Ce2ThO6 (space group Immm) was studied in DFT-r2SCAN, where its energy above the hull (EAH) equals 7 meV per atom, its cohesion energy equals 7.31 eV per atom, its ρ equals 8.12 g cm⁻³ and its E_form (SOC) equals -3.873 eV per atom. Within r²SCAN+rVV10, Bi2SnAu3 (space group Cmcm, orthorhombic) is found to have a DOS at the Fermi level (SOC included) of 0.40 per eV per atom. ZnBaSe2 (space group Pmc2_1, orthorhombic) was studied in r²SCAN+rVV10, where its hole eff. mass (c direction) equals 0.48 m₀, its effective hole mass parallel to a equals 2.6 m₀ and its effective mass of holes in the b direction equals 3.5 m₀. Ir3CeB2 (space group P6/mmm, hexagonal) was studied in DFT-r2SCAN, where its boron 2p occupation number per atom equals 2.5 and its boron 2p band centre (filled states only, Fermi level at zero) equals -5.17 eV. GaCu4Sc (space group F-43m, cubic) was studied in DFT-r2SCAN, where its ωp equals 1.14 eV, its Fermi-surface rms average of vF equals 3.39 ×10⁵ m/s and its product of electrical resistivity ρ and carrier mean free path λ equals 159 ×10⁻¹⁶ Ω m². Within DFT-r2SCAN, TiNiP (space group Pnma) is found to have a resistivity–mean free path product along the worst axis of 28.7 ×10⁻¹⁶ Ω m². Within DFT-r2SCAN, In2BaGe2 (space group I4/mmm, tetragonal) is found to have a wavelength at the reflectance minimum of 700 nm and a R_min at the reflectivity dip of 48 %. Within DFT-r2SCAN, Tl2AgPdF6 (space group I4/m) is found to have a μ0M of 0.072 T and a spin polarization ratio at the Fermi level of 100 %.